Simulation summary

| Crystal | Case | Theory | Remark | Result |
|---|---|---|---|---|
| Ge dangling bond (backed by two Ge and one Si) with added OH near the interface of SiO2 on relaxed Si0.25Ge0.75(001) | 0.5 Å deep in Si0.25Ge0.75, measured from interface 2 | DFT-HSE06 | one site in one model; the site was built around H, so may be tight; a lower structure may be missing; the passivant doesn't stay bonded at the defect; the defect moves or rebonds away from this site; its rebonding leaves an atom further out short of a bond; its depth differs with its charge; not checked against measurements | binding energy of OH at the defect relative to a free OH radical (positive if bound), same charge -1 before and after 2.34 eV |
| In dangling bond (backed by two P and one O) with added OH near the interface of Al2O3 on In-terminated InP(001) | 0.4 Å into the InP from interface 1, its upper cation-terminated (001) face against Al2O3 | DFT-r2SCAN | one site in one model; the site was built around H, so may be tight; a lower structure may be missing; the passivant also bonds to other atoms; not checked against measurements | binding energy of OH at the defect relative to a free OH radical (positive if bound), same charge 0 before and after 4.15 eV; Eb (positive = bound) vs. free OH radical, EF = E_CBM of InP 4.15 eV |